Calculated properties

Formula  Case  Theory  Mean distance from F to 3 Ga neighbours (for the defect's F, 72-site cell, one k-point) [Å]
gallium(III) nitride  complex formed by As on the N site and F on the N site (As$_{\mathrm{N}}$–F$_{\mathrm{N}}$), Cs-symmetric defect, net charge +2  RPBE at r²SCAN's lattice  2.185